| Crystal | Symmetry | System | Theory | Remark | Result |
|---|---|---|---|---|---|
| CoPt | - | slab cut parallel to the (001) plane, about 9 Å thick ({311} on the underlying cubic axes), with Ir for the outermost Pt | LDA | - | magnetic moment per atom 1.07 μB/atom |
| Hf4C3N | #166 | neutral antisite N on the C sublattice (N_{C}) (site 2 of 2), 32-atom cell | revPBE+D3(BJ) | - | density of electronic states g(E) within roughly 0.4 eV on either side of the Fermi level 0.180 states/eV per atom |
| SrAg2Si2 | #139 | neutral Si vacancy defect (Vac_{Si}), 25-atom cell | PBEsol | - | density of electronic states g(E) within roughly 0.4 eV on either side of the Fermi level 0.353 states/eV per atom |
| La2Au6SnSiAl2 | C2/m | - | PBEsol | doubtful: it includes the strain energy of another functional's geometry | formation energy referenced to the P2/m phases of LaAu3SiAl and LaAu3SnAl 14.44 meV per atom |
| CoPdNi | #156 | (11-20) slab, 5.2 Å film | RPBE | - | density of electronic states g(E) within roughly 0.2 eV on either side of the Fermi level 1.163 states/eV per atom; spin polarization ratio near the Fermi energy -78.39 %; largest on-site spin moment 2.032 μ_B |
| TaWS4 | - | 2D form | PBE | - | unit-cell parameter a 3.273 Å; b-axis lattice constant 5.679 Å; mean nearest-neighbour distance 2.436 Å; vertical height h between the lowest and highest atoms 3.136 Å; average distance d_avg from Ta to the 6 nearest atoms 2.465 Å |
| HfNbO4 | #88 | (001) slab, 5.2 Å film | PBE | - | work function φ 3.67 eV |
| L10-ordered MnGa | - | (110) slab, 11.3 Å film | PBE | - | magnetic moment per atom 1.20 μB/atom |